Calculated properties

Task: estimate the GGA-PBE result for monoclinic Cl2F2KRb3 [Pm, monoclinic].
Answer: mean Rb NN distance 2.804 Å and mean K NN distance 2.539 Å